{"compound": "FeZn2Al3Ga3", "space_group": "P-62m", "method": "MS-B86bl", "remark": "doubtful: it includes the strain energy of another functional's geometry", "energy of mixing from FeZn2Al6 and FeZn2Ga6 in the P-62m structure [meV/atom]": -16.26}